First-principles data

compound  symmetry  theory  result
In1 N2 W1  P-6m2, #187  r2SCAN meta-GGA  calculated band gap 0.00 eV
GaGe6As  I-42m  r2SCAN meta-GGA  bulk modulus 68 GPa